Simulation summary

compound & symmetry & case & functional & remark & surface energy [J/m²] \\
\hline
(100) YCo$_{2}$Si$_{2}$ surface & I4/mmm, no. 139 & film thickness 3.8 Å & r²SCAN & - & 2.28 \\
(110) Pt$_{4}$NiAg surface & P4/mmm, no. 123 & film thickness 5.8 Å & BEEF-vdW & doubtful: it includes the strain energy of another functional's geometry & 1.72 \\
(010) Pb$_{3}$S$_{2}$Se surface & C2/c, no. 15 & film thickness 19.0 Å & GAM & doubtful: it includes the strain energy of another functional's geometry & 0.27 \\
(100) rutile plumbic oxide surface & - & film thickness 5.0 Å & N12 & - & 0.74 \\
RhPt4 & R-3m & (10-11) surface, 9.5 Å film & SOGGA & doubtful: it includes the strain energy of another functional's geometry & 2.45 \\
(001) Rh$_{6}$Zn$_{5}$B surface & Immm, no. 71 & film thickness 12.2 Å & HSE06 & doubtful: it includes the strain energy of another functional's geometry & 1.66 \\
(110) IrRh surface & Pmmn, no. 59 & film thickness 8.8 Å & r²SCAN & - & 2.43 \\
ScGaO3 & P63/mmc & (10-10) surface, 11.4 Å film & SevenNet-0 (machine-learned potential) & - & 0.67 \\
(010) In$_{5}$N$_{2}$As$_{2}$Sb surface & Cm, no. 8 & film thickness 4.0 Å & PET-MAD-S 1.6 (machine-learned potential) & - & 0.39 \\
HfZrGa2 & I41md & (110) surface, 6.8 Å film & PBEsol & - & 1.84 \\
(110) HfAu$_{5}$Zn$_{4}$ surface & P4/mmm, no. 123 & film thickness 8.8 Å & SevenNet-l3i5 (machine-learned potential) & - & 0.81 \\
MgY2Te4 & C2/m & (110) surface, 12.2 Å film & PBEsol & - & 0.55 \\
(110) HfZr$_{2}$Cu surface & P4/mmm, no. 123 & film thickness 8.9 Å & r²SCAN+D3(BJ)-ATM+SOC & doubtful: it includes the strain energy of another functional's geometry & 1.99 \\
Rb2PtTe2 & Immm & (100) surface, 4.0 Å film & BEEF-vdW & doubtful: it includes the strain energy of another functional's geometry & 0.45 \\
Y2ZrP3 & I4/mmm & (100) surface, 5.8 Å film & r²SCAN & - & 1.64 \\
(110) beryllium dihydride surface & I$\bar{4}$2d, no. 122 & film thickness 8.3 Å & PBEsol+D3 & - & 1.20 \\
(100) LuCuO$_{3}$ surface & Pnma, no. 62 & film thickness 6.1 Å & PBEsol & - & 1.10 \\
CoCuSn2 & P-6m2 & (11-20) surface, 8.0 Å film & PBEsol & - & 1.30 \\
(110) Mg$_{4}$ZnSn$_{3}$ surface & P4/mmm, no. 123 & film thickness 6.8 Å & r²SCAN & - & 0.55 \\
(11$\bar{2}$0) hexagonal tantalum heminitride surface & P$\bar{3}$1m, no. 162 & film thickness 10.5 Å & PBEsol & - & 3.52 \\
Ti4CuSi4 & C2/m & (010) surface, 5.4 Å film & r²SCAN & - & 2.50 \\
ZrCd3 & Pm-3m & (111) surface, 12.5 Å film & LDA & doubtful: it includes the strain energy of another functional's geometry & 1.33 \\
(11$\bar{2}$0) Ni$_{3}$Ag$_{3}$Sn$_{2}$ surface & R$\bar{3}$m, no. 166 & film thickness 10.9 Å & MACE-MPA-0 (machine-learned potential) & - & 0.86 \\
(100) YPd$_{2}$Au$_{8}$ surface & C2/m, no. 12 & film thickness 21.6 Å & PBEsol & - & 1.34 \\